Simulation summary

Calculations on the neutral Te vacancy (VTe) (site 1 of 5) in Cd₂Hg₄STe₅ [P3m1, No. 156] (supercell size: 36 atoms, reference: pure elements) with GGA-PBEsol (remark: doubtful: the cell, or its vacuum, may be too small for this result) yield a defect formation enthalpy ΔH_f of 1.52 eV.

With rVV10, we obtain for the neutral W vacancy (VW) in TaNbW₂S₈ [P6̄m2, No. 187] (supercell size: 48 atoms, reference: pure elements) a defect formation enthalpy ΔH_f of 5.48 eV.

Calculations on a neutral Nb-on-Ti antisite in TiTa2Nb5 [I4/mmm] (32-atom cell, from the pure elements) with GGA-PBEsol yield a defect formation enthalpy ΔH_f of -0.18 eV.

With r2SCAN meta-GGA, we obtain for a (001)-oriented film of HfSnO₄ (thickness ≈ 10 Å, indices referred to the ordered cell, S substituted for the outermost O) a calculated minimum direct energy gap of 1.453 eV.